Calculated properties

r2SCAN+rVV10 predicts that AlN with dual cation substitution by Mg (8.33%) and V (4.17%) in the layered-hexagonal (h-BN-type) phase, layers held planar (relaxed lattice parameters and positions (zero stress), one Al42Mg4V2N48 SQS, no configurational averaging) has an effective coordination number of N of 4.6 and a mean bond length of N of 1.950 Å.
r2SCAN+rVV10 predicts that layered hexagonal (held flat) GaN with Zn on 8.33% of the cation sites and Ge on 8.33% of the cation sites (stress-free, one quasi-random Ga40Zn4Ge4N48 cell) has an effective coordination number of N of 3.6 and a mean bond length of N of 1.939 Å.
r2SCAN+rVV10 predicts that rock-salt AlN co-doped with 8.33 at.% In and 8.33 at.% Lu (cation basis) (relaxed lattice parameters and positions (zero stress), one Al40In4Lu4N48 SQS, no configurational averaging) has an effective coordination number of N of 5.7 and a mean bond length of N of 2.069 Å.
r2SCAN+rVV10 gives layered hexagonal (held flat) AlN with Zn on 12.5% of the cation sites and Ge on 12.5% of the cation sites (stress-free, one quasi-random Al36Zn6Ge6N48 cell) an effective coordination number of N of 4.4 and a mean bond length of N of 1.947 Å.
r2SCAN+rVV10 gives AlN with dual cation substitution by Mg (8.33%) and Ti (8.33%) in the layered-hexagonal (h-BN-type) phase, layers held planar (epitaxially strained to the (0001) plane of the wurtzite phase at -2% biaxial strain, single Al40Mg4Ti4N48 SQS) an effective coordination number of N of 3.3 and a mean bond length of N of 1.801 Å.
r2SCAN+rVV10 gives zb-AlN:Sr,Ti with Sr on 12.5% and Ti on 12.5% of cation sites (relaxed lattice parameters and positions (zero stress), one Al36Sr6Ti6N48 SQS, no configurational averaging) an effective coordination number of N of 3.5 and a mean bond length of N of 1.916 Å.
r2SCAN+rVV10 gives zb-AlN:Sr,Zr with Sr on 4.17% and Zr on 4.17% of cation sites (relaxed lattice parameters and positions (zero stress), one Al44Sr2Zr2N48 SQS, no configurational averaging) an effective coordination number of N of 3.8 and a mean bond length of N of 1.905 Å.
r2SCAN+rVV10 predicts that zinc blende GaN with Li on 4.17% of the cation sites and Ti on 8.33% of the cation sites (stress-free, one quasi-random Ga42Ti4Li2N48 cell) has an effective coordination number of N of 3.9 and a mean bond length of N of 1.945 Å.